Calculated properties

## pyrite-type PtP2
r2SCAN+rVV10//rev-vdW-DF2 results
remark: not checked against measurements
heat of formation at 298 K from solid platinum and black phosphorus, with harmonic phonons: -0.794 eV per atom

## bare Pt(111), C atom (in CO; bonded to O, and to 3 Pt of the surface) of the adsorbed product of the step Mo(CO)6 → Mo(CO)5* + CO*, coverage 0.94 per nm²
r2SCAN ΔSCF on r2SCAN+rVV10 geometries results
remark: not checked against measurements; the program warned about the relaxation's electronic state; the product may have lower forms
chemical shift ΔE_b of the C 1s photoelectron line after adding the work function of the surface without adsorbates, taking C attached to O and Mo in gas-phase Mo hexacarbonyl as zero: -1.89 eV
initial-state part of the C 1s shift (relative to C bonded to O and Mo in gaseous hexacarbonylmolybdenum, after adding the adsorbate-free surface's work function): 0.78 eV
final-state (screening) part of the C 1s shift (relative to C bonded to O and Mo in gaseous hexacarbonylmolybdenum, after adding the adsorbate-free surface's work function): -2.67 eV